Computed values

DFT-HSE06 predicts that the complex formed by a native O interstitial and a native O interstitial (O_i–O_i) in ferroelectric orthorhombic hafnium oxide (charge -1, spin 1/2, about C1 symmetry, nucleus: Hf with 7 O at 2.05 to 2.24 Å, 2.05 Å from the atom with the most spin) (remark: this charge is never the stable one; the electron may be partly the host's own; the isotropic part lacks core polarization) has an A_iso(¹⁷⁷Hf) of -12.6 MHz and a ¹⁷⁷Hf anisotropic hyperfine parameter b (A∥ = a + 2b) of -0.45 MHz.